| Compound | Symmetry | Case | Theory | Result |
|---|---|---|---|---|
| BaCo4TiO7 | F-43m, No. 216 | - | r²SCAN+U | max. atomic moment 2.36 μB; volume magnetization μ0M 0.00 T; E(lowest non-FM order) − E(FM) -92 meV per magnetic atom |
| LaYAg2Te4 | P-3m1 | element: Ag | PBEsol, harmonic | one-dimensional root mean square displacement of silver atoms at 298 K (PBEsol) 0.152 Å |